First-principles data

Sn2SBr2 [R-3m] by DFT (LDA) → second-order elastic constant C33 46.40 GPa, second-order elastic constant C44 19.68 GPa, ν (Hill average) 0.299
Zr3TiC2Ge2 [P3m1] by DFT-PBEsol → second-order elastic constant C33 268.5 GPa, second-order elastic constant C44 110.7 GPa, ν (Hill average) 0.247, polycrystalline P-wave velocity 6.537 km s⁻¹, polycrystalline transverse sound velocity 3.788 km s⁻¹, θD from the mean sound velocity 503.5 K